Calculated properties

[RPBE//rev-vdW-DF2] reaction CH3OH* → CH3* + OH* on Mo(321) precovered with 1.2 PhEt per nm², 1.67 nm² cell, PhEt: ethylbenzene (remark: any barrier to entering the layer is left out): transition-state energy referenced to the vapor-phase reactant = 0.70 eV